Computed values

α-cristobalite SiO$_2$(101) surface with 4.9 single silanol groups per nm², band of the O-H stretch of weakly hydrogen-bonded OH bonded to Si (the lower in wavenumber of 2 such; one mode per cell) at the reacting site before the step O-H* + SiH2I2 → O-SiH2I* + HI, 1.6 nm² cell | r²SCAN+rVV10 (remark: such values missed their lab check in r2SCAN+rVV10; rough for a hydrogen-bonded group) | anharmonic wavenumber (Morse estimate) 3500 cm-1